{"formula": "HfN", "sg": "P63/mmc", "case": "neutral N vacancy, under +1% of biaxial strain in the (0001) plane, 36-atom cell, Hf-rich", "xc": "PET-MAD-S 1.6 (machine-learned potential)", "formation energy [eV]": -0.25}